Q: What does DFT (r2SCAN) give for Y2Sc2Ge2N [I4/mmm, no. 139]?
A: The density of states within about 0.2 eV of the Fermi energy is 0.789 states/eV per atom.